DFT results

Formula & Space group & Case & Theory & Remark & Result \\
\hline
LaPt5 & P6/mmm & - & GGA-PBE & doubtful & electronic density of states near the Fermi level (within about 0.2 eV) 0.746 states/eV per atom \\
CHfNZr & #10 & ε_[001] = -1%, uniaxial & GGA-PBEsol & - & lattice parameter along the a axis 5.629 Å; unit cell dimension b 3.247 Å; c 5.563 Å; density ρ 10.24 g/cm³; average nearest-neighbour interatomic distance 2.279 Å; shortest center-to-vertex distance in the N coordination polyhedron 2.289 Å \\
AlInSb$_{2}$ & #115 & (001) plane strained biaxially by -1.5% & HSE06@PBE & - & computed E$_{g}$ (direct) 0.924 eV \\
TaWSe4 & - & sheet & RPBE & - & computed electronic band gap 0.00 eV \\
HfO$_{8}$Ti$_{2}$V & #35 & (100) plane strained biaxially by +1% & LAK & - & maximum atom-resolved spin moment 0.978 Bohr magnetons \\
Ag2CuSn & Pmm2 & - & r²SCAN & - & mean atomic volume 17.3 Å^3/atom \\
SiSe$_{2}$ (silicon(IV) selenide) & #122 & in the GeSe$_{2}$ lattice & PET-OMat-S (machine-learned potential) & - & single-crystal elastic constant C44 16.78 GPa; VRH Poisson's ratio 0.156; longitudinal wave velocity of the polycrystalline aggregate 2.902 km/s; shear sound speed (polycrystalline) 1.853 km/s; θ$_{D}$^el 195.2 K \\
Ba$_{3}$Hf$_{2}$O$_{9}$Zr & #164 & - & GGA-PBE & doubtful & computed E$_{g}$ (direct) 3.615 eV \\